Simulation summary

Crystal; System; Functional; Remark; Result
amorphous HfO2 with 6.7×10¹⁴ OH/cm²; "reaction O-[C3H9Si]* + Hf(NMe2)4 → O-Hf(NMe2)3* + [C3H9Si]NMe2 (Hf(NMe2)4 = tetrakis(dimethylamido)hafnium) at a full inhibitor layer of chlorotrimethylsilane (bound by SiMe3Cl + H* → SiC3H9* + HCl; 2.5 per nm²), 1.19 nm² cell"; ωB97M-V//r2SCAN+rVV10; "not checked against measurements; one patch of a glass that a learned potential made; other bonds change too"; "reaction energy (from the separated reactants to the adsorbed products) -0.48 eV; reaction energy (from the separated reactants to the separated products) -0.19 eV"
*CH2C(CH2)NH → *CH2C(CH2)N + *H on NiSi2(111) (Si-terminated); -; RPBE//rev-vdW-DF2; not checked against measurements; reaction energy (each species adsorbed separately) 0.44 eV
HN(CH3)2 ligand loss from Mo(HN(CH3)2)(NH)* to give Mo(NH)* and HN(CH3)2* on the Mo/N-terminated β-Mo2N(001) surface; -; rev-vdW-DF2; "this method puts whole depositions too far uphill; the program warned about an electronic state"; reaction energy (each species adsorbed separately) 0.25 eV
CCHCHCHCC(ads) → CHCHCHC(ads) + C2(ads) on RuAl(100) with Al termination; -; rev-vdW-DF2; not checked against measurements; reaction energy (each species adsorbed separately) 0.65 eV
amorphous SiO2 with 4.1×10¹⁴ OH/cm²; "reaction [CH3O3S]* + Hf(NMe2)4 → NMe2* + [CH3O3S]Hf(NMe2)3 (Hf(NMe2)4 = tetrakis(dimethylamido)hafnium) at a full inhibitor layer of methanesulfonic acid (bound by MeSO3H + OH* → CH3SO3* + H2O; 3.4 per nm²), 1.45 nm² cell"; HSE06-D3(BJ)//r2SCAN+rVV10; "not checked against measurements; one patch of a glass that a learned potential made; the separated products may be too high; the slab has a lower form"; reaction energy (from the separated reactants to the separated products) -0.54 eV
SiFI2* -> SiFI* + I* on IrSi(011) with Si termination, in the b < a < c setting; -; r2SCAN+rVV10//rev-vdW-DF2; not checked against measurements; reaction energy (each species adsorbed separately) -0.76 eV
reaction CH2CCH* + O* → CHCCH* + OH* on the Ru(10-11) surface; -; rev-vdW-DF2; not checked against measurements; reaction energy (each species adsorbed separately) 0.18 eV
the reaction CH3C(O)CHC(CH2)O* → CH3C(CH)O* + CH2CO* on Cu(111); -; rev-vdW-DF2; not checked against measurements; reaction energy (each species adsorbed separately) 1.32 eV
CHCHCHCHCH* → CHCHCHCHC* + H* on W(110); -; RPBE//rev-vdW-DF2; not checked against measurements; reaction energy (each species adsorbed separately) -0.68 eV
amorphous TiO2 with 4.1 OH per nm²; reaction MoF6 → MoF5* + F*, 1.46 nm² cell; rev-vdW-DF2//r2SCAN+rVV10; "not checked against measurements; one patch of a glass that a learned potential made"; reaction energy (from the separated reactants to the adsorbed products, with the surface annealed) -1.00 eV
vitreous Al2O3; reaction Al-O + H2 → Al-H + H-O of one molecule with one Al-O bond, at one 1.72 Å bond picked for a low transition state, with the attacked Al bonded to 4 O, and the leaving O to 3 Al at angles of 127° and 148° to the bond; r2SCAN on r2SCAN+rVV10 geometries; "the same calculation in r2SCAN+rVV10 missed its lab check on reaction energies; a learned potential made the glass; other bonds change too; the search is unsure in glasses with a metal; the attacked bond doesn't fully break; includes a lasting rearrangement of the glass"; reaction energy (from the free gas and the empty glass, negative if favourable) 0.84 eV
Mo (110), bare; "reaction Mo(CO)6 → Mo(CO)5* + CO* at a full inhibitor layer of butanoic acid (bound by nPrCOOH → C4H7O* + O* + ½ H2; 3.9 per nm²), 1.54 nm² cell"; optB88-vdW//r2SCAN+rVV10; "not checked against measurements; the inhibitors move aside, over an unknown barrier"; reaction energy (from the separated reactants to the adsorbed products) -0.23 eV